1. ZrNbC (R3m): PBEsol minimum optical phonon frequency ω_min at the Γ point (imaginary modes negative) 180.7 cm^-1
2. 2H-SnS2 (P-3m1), at 4.5 GPa: LDA minimum optical phonon frequency ω_min at the Γ point (imaginary modes negative) 217.8 cm^-1
3. antifluorite Na2O: PBEsol (remark: doubtful) minimum optical phonon frequency ω_min at the Γ point (imaginary modes negative) 239.2 cm^-1, average lattice thermal conductivity at 300 K 8.449 W/mK, directionally averaged lattice thermal conductivity at 300 K without isotope scattering 8.450 W/mK
4. Ca2N (R-3m), (0001) in-plane biaxial strain of +1.5%, no out-of-plane cell relaxation: PET-OMAD-S (machine-learned potential) minimum optical phonon frequency ω_min at the Γ point (imaginary modes negative) 170.8 cm^-1